Computed values

1. V4NiGa in Cmmm, (010) surface, 6.2 Å film: HSE06 density of states within about 0.2 eV of the Fermi level 0.996 states/eV per atom
2. La4Sc in I4/mmm, (101) surface, 10.7 Å film: LDA density of states within about 0.2 eV of the Fermi level 1.676 states/eV per atom
3. VRh5 in Cmmm, (010) surface, 11.2 Å film: LDA (VWN) density of states within about 0.2 eV of the Fermi level 1.037 states/eV per atom
4. MoCr3Rh4 (1 0 0) surface in I4/mmm, slab thickness = 9.3 Å: WC (remark: not the ground state; doubtful) density of states within about 0.2 eV of the Fermi level 1.177 states/eV per atom, spin polarisation near the Fermi level 10.06 %, largest spin moment on one atom 2.835 μB
5. CrRhAs (10-10) surface in P-62m, slab thickness = 5.5 Å: r²SCAN (remark: not the ground state) density of states within about 0.2 eV of the Fermi level 0.514 states/eV per atom, spin polarisation near the Fermi level 34.97 %, largest spin moment on one atom 3.636 μB
6. Fe3SnGe, (10-11)-oriented film, ca. 8 Å thick, in the ordered crystal's own setting, outermost Fe sites occupied by Ru: BLYP density of states within about 0.2 eV of the Fermi level 0.689 states/eV per atom, spin polarisation near the Fermi level 0.24 %, largest spin moment on one atom 2.012 μB
7. Fe2Co3 (10-11) surface in R-3m, slab thickness = 4.2 Å: LDA (remark: not the ground state) density of states within about 0.2 eV of the Fermi level 1.164 states/eV per atom, spin polarisation near the Fermi level -61.91 %, largest spin moment on one atom 2.869 μB
8. Rb2LaOsO6 (1 1 0) surface in Fm-3m, slab thickness = 9.0 Å: optB88-vdW density of states within about 0.2 eV of the Fermi level 0.405 states/eV per atom
9. MgSc4AgZn2 in R-3m: HSE06 density of states within about 0.2 eV of the Fermi level 0.550 states/eV per atom
10. Rh4NiZn (0 1 0) surface in C2/m, slab thickness = 11.8 Å: r²SCAN density of states within about 0.2 eV of the Fermi level 1.537 states/eV per atom
11. Hf5Co4Pd in P4/mmm: r²SCAN density of states within about 0.2 eV of the Fermi level 0.569 states/eV per atom, spin polarisation near the Fermi level 34.01 %, largest spin moment on one atom 1.489 μB
12. SrSc2In3 (1 0 1) surface in P4/mmm, slab thickness = 13.8 Å: GAM density of states within about 0.2 eV of the Fermi level 0.906 states/eV per atom
13. Ta4C2N in R-3m: BEEF-vdW density of states within about 0.2 eV of the Fermi level 0.309 states/eV per atom
14. W5RuIr4 (1 1 0) surface in P4/mmm, slab thickness = 7.8 Å: r²SCAN density of states within about 0.2 eV of the Fermi level 0.922 states/eV per atom
15. MgAgBi, (110)-oriented film, around 12 angstroms thick, outermost silver swapped out for gold: BEEF-vdW density of states within about 0.2 eV of the Fermi level 0.266 states/eV per atom
16. Nb3Au (1 1 0) surface in P4/mmm, slab thickness = 11.9 Å: r2SCAN+SOC density of states within about 0.2 eV of the Fermi level 0.872 states/eV per atom
17. Y2Sb (0 0 1) surface in Pnma, slab thickness = 14.4 Å: r²SCAN density of states within about 0.2 eV of the Fermi level 1.120 states/eV per atom
18. Mg3Y4Bi (11-20) surface in R-3m, slab thickness = 10.6 Å: HSE06 density of states within about 0.2 eV of the Fermi level 0.680 states/eV per atom
19. CuZn3Ga (0 1 0) surface in Cmcm, slab thickness = 17.2 Å: HSE06 density of states within about 0.2 eV of the Fermi level 0.222 states/eV per atom
20. Pd2AgCu3, (101) film, about 8 Å thick ({310} on the underlying cubic axes), with Au for the outermost Cu: LDA density of states within about 0.2 eV of the Fermi level 0.367 states/eV per atom
21. LaZn2In, (001)-oriented film, thickness ≈ 8 Å, indices referred to the ordered cell: LDA density of states within about 0.2 eV of the Fermi level 0.687 states/eV per atom
22. IrPt2B2 in C2/m: vdW-DF density of states within about 0.2 eV of the Fermi level 0.312 states/eV per atom
23. BaRhAg2In4 in R-3m: r²SCAN density of states within about 0.2 eV of the Fermi level 0.371 states/eV per atom
24. MgYAl (10-10) surface in P6_3/mmc, slab thickness = 17.4 Å: HSEsol density of states within about 0.2 eV of the Fermi level 0.521 states/eV per atom
25. LaZnSi (1 0 0) surface in I-4m2, slab thickness = 6.3 Å: PBEsol density of states within about 0.2 eV of the Fermi level 0.866 states/eV per atom
26. BaNiGe (0 0 1) surface in Cmce, slab thickness = 15.4 Å: optPBE-vdW density of states within about 0.2 eV of the Fermi level 0.894 states/eV per atom
27. La3PdZn, (110)-oriented film, ca. 10 Å thick, in the ordered crystal's own setting, outermost La sites occupied by Nd: PBEsol density of states within about 0.2 eV of the Fermi level 1.464 states/eV per atom, spin polarisation near the Fermi level 30.58 %, largest spin moment on one atom 3.514 μB
28. YPt2Cu (1 0 0) surface in I4/mmm, slab thickness = 8.2 Å: r²SCAN density of states within about 0.2 eV of the Fermi level 0.394 states/eV per atom
29. Pt5Ag6 in C2/m, (001) surface, 13.3 Å film: HSE06 density of states within about 0.2 eV of the Fermi level 0.401 states/eV per atom
30. ScZrGa4 (0 1 0) surface in Imm2, slab thickness = 6.6 Å: rev-vdW-DF2 density of states within about 0.2 eV of the Fermi level 0.628 states/eV per atom
31. Fe2NiGa in I4/mmm: BEEF-vdW density of states within about 0.2 eV of the Fermi level 0.787 states/eV per atom, mean Fermi velocity 3.286 10⁵ m/s, spin polarisation near the Fermi level -32.42 %, largest spin moment on one atom 2.220 μB
32. U2Ni2Sn (1 0 0) surface in P4/mbm, slab thickness = 13.3 Å: LDA density of states within about 0.2 eV of the Fermi level 1.982 states/eV per atom, spin polarisation near the Fermi level 38.99 %, largest spin moment on one atom 1.064 μB